Simulation summary

| compound | symmetry | system | functional | remark | result |
|---|---|---|---|---|---|
| ScCl3 | R-3, rhombohedral | free-standing 2D crystal, 1 layer | DFT (LDA) | - | computed band gap 3.72 eV |
| WIrO4(100) slab | Cmmm, orthorhombic | 9.8 Å film | DFT-PBEsol | - | work function 5.46 eV |
| PtFe(10-10) slab | R-3m, rhombohedral | 6.3 Å film | DFT-PBEsol | - | net magnetic moment 1.72 μB per atom |
| SnSi2O6 | C2 | Al substituting for Sn, 1 in 4 | DFT-PBEsol | - | net spin moment of the cell 1 μB; largest spin moment on one atom 0.135 μB |
| YAlSi(100) slab | Cmcm, orthorhombic | 4.0 Å film | DFT (r2SCAN) | doubtful: it includes the strain energy of another functional's geometry | surface energy 1.33 J/m² |
| Y4HfTi2SnO14 | C2/m, monoclinic | - | DFT (r2SCAN) | - | volume 12.3 Å³ per atom |
| α-Ta2C | P-3m1 | N substituting for C, 1 in 9 | DFT-PBEsol | - | lattice constant a 3.095 Å; lattice constant c 4.915 Å; mean distance from the doped site to its 6 nearest neighbours 2.176 Å; change in volume per atom -0.258 % |
| GeSi2N4 | P21/m | neutral N vacancy (site 1 of 4), 28-atom cell | DFT (LDA) | doubtful | net spin moment of the cell 0.291 μB; largest spin moment on one atom 0.115 μB |
| monoclinic CoGe(100) slab | C2/m, monoclinic | 17.4 Å film | BLYP | doubtful: it includes the strain energy of another functional's geometry | surface energy 1.03 J/m² |
| HfNbS4 | P-3m1, trigonal | V_{S}⁰ defect (next to 3 Nb), 24-atom cell, from the pure elements | PET-OMAD-S (machine-learned potential) | doubtful: it includes the strain energy of another functional's geometry | formation energy 2.24 eV |
| LiCuS | P63/mmc, hexagonal | - | DFT (r2SCAN) | - | lattice constant a 3.852 Å; lattice constant c 6.899 Å; density 3.841 g/cm³; mean distance to the nearest neighbour 2.421 Å; shortest distance between two atoms 2.224 Å |
| ZrSiC2(11-20) slab | R3m, rhombohedral | 9.9 Å film | HSE06@PBE | - | computed band gap 1.51 eV |
| SnSSe | C2/m, monoclinic | free-standing 2D crystal, 1 layer | PBE+D3(BJ) | - | cleavage energy 0.34 J/m² |
| InAl2As2Sb(010) slab | Imm2, orthorhombic | 8.5 Å film | HSE06@PBE | - | electron affinity 3.87 eV |
| ZrTiO4 | C2/m | - | DFT-PBEsol | - | mean distance from Zr to its 6 nearest neighbours 2.068 Å |
| Sb2SSeTe | R3m, rhombohedral | Br_{S} defect, under -1.5% of biaxial strain in the (0001) plane, 1 in 7 | PBE+D3(BJ) | - | lattice constant a 3.997 Å; lattice constant c 29.12 Å; mean distance from the doped site to its 6 nearest neighbours 3.073 Å; change in volume per atom 1.507 % |